DFT results

[r²SCAN+rVV10] tetragonal CdAl4As4Te in I-4, #82: crystal density = 4.33 g/cc, decomposition energy (negative if stable) = 79 meV/atom, atomisation energy per atom = 3.62 eV per atom
[r2SCAN] orthorhombic Zn4PtO6(110) slab in Immm, #71: surface energy = 1.0 J/m²
[r2SCAN] Ta2CSe in P-3m1: shear modulus μ = 46 GPa, E = 114 GPa
[r2SCAN] A15 niobium-germanium in Pm-3n, #223: theoretical energy band gap = 0.0 eV [experimental value: band gap = 0 eV (A15, a metal, no gap)]
[r2SCAN] hexagonal Y7Ga16Sb(10-11) slab in P6/mmm, #191: surface energy = 1.0 J/m²
[r²SCAN+D4] monoclinic BiAsS3 in P2_1/c, #14: magnetic moment per atom = 0.0 μB per atom
[HSE06+D3] wurtzite BeTe in P63mc: average volume per atom = 21 Å3/atom
[r2SCAN] hexagonal La4Cu3Si3I in P-6m2, #187: shear modulus μ = 41 GPa, E = 102 GPa
[r2SCAN] SrVSi2O6 in C2/c: largest atomic magnetic moment = 2.23 μB, magnetic polarization J = 0.00 T, FM stabilisation energy against the most favourable competing order = -49 meV per magnetic atom
[r2SCAN] monoclinic Ir2GeSi in P2_1/c, #14: incompressibility = 210 GPa
[r²SCAN+rVV10] Sr3Ni4 in P31m: crystal density = 4.55 g/cc, decomposition energy (negative if stable) = 66 meV/atom, atomisation energy per atom = 3.60 eV per atom, total density of states (TDOS) at EF = 0.65 per eV per atom
[r2SCAN] MnNi3Al4 in R-3m: enthalpy of formation = -0.5 eV per atom
[derived from HSE06, and from the study of self-trapping (r²SCAN, with the carrier's self-interaction removed), with any spin-orbit correction] orthorhombic LaTa3O9 in Pmma, #51: theoretical Eg (incl. any SOC shift) − STH level depth = 1.75 eV
[r2SCAN] TlGa3As4 in I-42m: magnetic moment per atom = 0.0 μB per atom
[r2SCAN] monoclinic ScP2O2N3(100) slab in P2_1/c, #14: VBM depth below vacuum = 4.6 eV
[r²SCANh] hexagonal MgMoN2 in P-6m2, #187: enthalpy of formation = -1.0 eV per atom
[r2SCAN] tetragonal Sr2CoScPO3 in P4/nmm, #129: enthalpy of formation = -2.6 eV per atom
[r2SCAN] orthorhombic Tm2YSiO5N in Cmc2_1, #36: electronic dielectric permittivity εel (r2SCAN meta-GGA) = 3.94
[r2SCAN] orthorhombic molybdenum trioxide in Pmc2_1, #26: incompressibility = 32 GPa
[r2SCAN] TaSb2 in C2/m, (20-1) surface: surface energy = 0.8 J/m²
[r2SCAN] orthorhombic LiGaSiO4(011) slab in Imma, #74: surface energy = 1.2 J/m²
[HSE06] trigonal LaNdO3 in P3m1, #156 (remark: 4f levels left out): theoretical Eg^dir = 5.54 eV
[r²SCAN+D4] monoclinic YAgThTe4 in P2/m, #10: crystal density = 6.38 g/cc
[r²SCAN+rVV10] tetragonal BaLaHOF2 in P4/nmm, #129: theoretical Eg^dir = 3.13 eV